Computed values

crystal & symmetry & case & method & isomer shift against Ir metal (Ir) [mm/s] \\
\hline
Sr6Ca3Ir & Cmcm & 193Ir Mössbauer spectrum & DFT (r2SCAN) & 2.91 \\
Y$_{3}$Mg$_{3}$IrCuZn & P-6 & 193Ir Mössbauer resonance & DFT (r2SCAN) & 2.18 \\
Mg$_{3}$Ir$_{2}$In intermetallic & Cmmm & 193Ir Mössbauer resonance & DFT (r2SCAN) & -0.20 \\
La$_{5}$Ir$_{2}$Cu intermetallic & I4/mcm & 193Ir Mössbauer resonance & DFT (r2SCAN) & 2.62 \\
La$_{4}$IrSe$_{2}$S & P2/m & 193Ir Mössbauer resonance & r²SCAN+rVV10 & 3.69 \\
LaScTiIr$_{2}$ intermetallic & I-4m2 & 193Ir Mössbauer resonance & DFT (r2SCAN) & 2.69 \\
barium iridium silver carbide (Ba$_{2}$IrAgC) & P4/mmm & 193Ir Mössbauer resonance & DFT (r2SCAN) & 1.86 \\
Ca$_{8}$IrSn$_{2}$ intermetallic & C2/m & 193Ir Mössbauer resonance & DFT (r2SCAN) & 1.65 \\
calcium iridate (CaIrO$_{3}$) & R-3 & 193Ir Mössbauer resonance & DFT (r2SCAN) & -1.05 \\
Ho$_{5}$Ir$_{3}$ intermetallic & P6$_{3}$/mcm & 193Ir Mössbauer resonance & DFT (r2SCAN) & 2.38 \\
SrCa2Ir & Cmcm & 193Ir Mössbauer spectrum & DFT (r2SCAN) & 2.05 \\
calcium yttrium iridium germanide (CaYIrGe$_{2}$) & C2/m & 193Ir Mössbauer resonance & DFT (r2SCAN) & 0.35 \\
Co$_{2}$RhIr intermetallic & P4mm & 193Ir Mössbauer resonance & DFT (r2SCAN) & 0.46 \\
CaIrIn$_{5}$ intermetallic & P4/mmm & 193Ir Mössbauer resonance & DFT (r2SCAN) & -0.60 \\
yttrium zirconium iridium oxide (YZrIrO$_{6}$) & P-31c & 193Ir Mössbauer resonance & DFT (r2SCAN) & -0.18 \\
Ba$_{2}$IrPt$_{3}$Sn$_{4}$ intermetallic & P-4m2 & 193Ir Mössbauer resonance & DFT (r2SCAN) & -0.35 \\
IrPS & P213 & 193Ir Mössbauer spectrum & DFT (r2SCAN) & 0.01 \\
BaIrB & Cmce & 193Ir Mössbauer spectrum & DFT (r2SCAN) & 1.81 \\
TiIr$_{4}$Al$_{3}$ intermetallic & I4/mmm & 193Ir Mössbauer resonance & DFT (r2SCAN) & 0.03 \\
Ti$_{2}$Ni$_{2}$RhIrGa$_{2}$ & P-4m2 & 193Ir Mössbauer resonance & DFT (r2SCAN) & 0.98 \\
Sr$_{3}$Ir$_{2}$In$_{3}$ intermetallic & Cmcm & 193Ir Mössbauer resonance & DFT (r2SCAN) & 0.59 \\
MnIrS3 & R-3 & 193Ir Mössbauer spectrum & DFT (r2SCAN) & -0.64 \\
MnIrPt$_{6}$ intermetallic & C2/m & 193Ir Mössbauer resonance & DFT (r2SCAN) & -0.75 \\
Sc$_{2}$HfIr intermetallic & Cmcm & 193Ir Mössbauer resonance & DFT (r2SCAN) & 2.59 \\
La$_{3}$Ir$_{2}$In$_{3}$ intermetallic & P-62m & 193Ir Mössbauer resonance & DFT (r2SCAN) & 1.67 \\
Sr$_{3}$Ir$_{2}$Ga$_{4}$ intermetallic & C2/m & 193Ir Mössbauer resonance & DFT (r2SCAN) & 0.47 \\
LaIrPtIn$_{5}$ intermetallic & Imm2 & 193Ir Mössbauer resonance & DFT (r2SCAN) & -0.03 \\
neodymium iridium oxide (Nd$_{3}$IrO$_{7}$) & Pm & 193Ir Mössbauer resonance & DFT (r2SCAN) & -0.13 \\
iridium vanadium sulfide (IrV$_{2}$S$_{4}$) & C2/m & 193Ir Mössbauer resonance & DFT (r2SCAN) & -1.20 \\
Mg$_{3}$ZrIr$_{4}$ intermetallic & P4/mmm & 193Ir Mössbauer resonance & DFT (r2SCAN) & 0.18 \\
Ba$_{8}$IrAu$_{3}$ intermetallic & C222 & 193Ir Mössbauer resonance & DFT (r2SCAN) & 3.11 \\
ZrCoIrIn & F-43m & 193Ir Mössbauer spectrum & DFT (r2SCAN) & 0.53 \\